DFT results

With TM, we obtain for VNi (space group P4/mmm) (remark: doubtful: it includes the strain energy of another functional's geometry) a ΔHf of -0.18 eV per atom.

Calculations on Y2NbVO8 (space group I-4m2) (+1% biaxial strain in the (110) plane, other dimensions held) with PBEsol yield a theoretical band gap of 3.30 eV.

With PBEsol, we obtain for AuCuIn2 (space group P3m1) (remark: doubtful) a mean carrier speed at the Fermi energy of 8.224 10⁵ m/s.

With optPBE-vdW, we obtain for LaYMnRh₂ (space group Imm2) a theoretical band gap of 0.00 eV.

With PET-OMat-S (machine-learned potential), we obtain for ScB₃N₄ (space group P4̄3m) (P4̄2m-ordered) (remark: doubtful: a label or description may not fit the structure that was computed) a configurational energy (P4̄3m ordering taken as zero) of -0.001 meV/atom.

With PET-MAD-S 1.6 (machine-learned potential), we obtain for Cd4ZnS5 (space group I-4m2) (-2.4% biaxial strain in the (001) plane) a strain energy per atom of 4.829 meV/atom and a mean biaxial stress (tension positive) of -1.365 GPa.

Calculations on Zr2PdNi3In2 (space group P-4m2) with SevenNet-0 (machine-learned potential) (remark: doubtful: it relaxed to a cell whose proportions differ from the given one's by over 8%) yield a lowest zone-centre optic mode frequency (negative when imaginary) of -32.01 cm^-1.

Calculations on LaZrN₂ (space group R3̄m) ((0001) plane strained biaxially by +1.5%) with SG4 yield a DOS near EF (about ±0.2 eV) of 0.263 states/eV per atom, a mean carrier speed at the Fermi energy of 7.537 10⁵ m/s, a strain energy per atom of 6.013 meV/atom and a mean biaxial stress (tension positive) of 4.620 GPa.